DFT results

According to r²SCAN, a-InGaZnO4 with interstitial H (q = -1, O–H group with O–In = 2.19, 2.27 Å and H···O = 1.92 Å to the next O) (remark: a learned potential made the glass; this method's wavenumbers just missed their lab check) has an O-H stretching mode frequency (harmonic) of 3420 1/cm, an O-H bond length of 0.981 angstrom and a Bader net charge on hydrogen of 0.59 e.